Simulation summary

crystal  symmetry  functional  ρ [g/cc]  E_hull (compound itself excluded from the hull) [meV/atom]  cohesive energy per atom [eV/atom]
rhombohedral ordered Cs0.5Na0.5SnSb  R-3m  r²SCAN+rVV10  4.92  16  2.78